First-principles data

| Compound | Space group | System | Theory | Result |
|---|---|---|---|---|
| HoNiGa4 | Cmcm | - | DFT (r2SCAN) | ρ 8.37 g/cc; energy relative to competing phases -3 meV/atom; electronic DOS g(E_F) 0.29 per eV per atom |
| cubic LaNi4Pt | F-43m | - | DFT (r2SCAN) | ρ 10.86 g/cc; energy relative to competing phases 230 meV/atom; cohesive energy of the solid 4.92 eV atom⁻¹; electronic DOS g(E_F) 1.12 per eV per atom |
| rock-salt ScSe | Fm-3m | no spin | DFT (r2SCAN) | ρ 5.06 g/cc; cohesive energy of the solid 5.08 eV atom⁻¹; electronic DOS g(E_F) 0.599 per eV per atom |
| orthorhombic Al2O6Se | Pnnm | - | DFT (r2SCAN) | ρ 4.50 g/cc; energy relative to competing phases 30 meV/atom; cohesive energy of the solid 5.05 eV atom⁻¹ |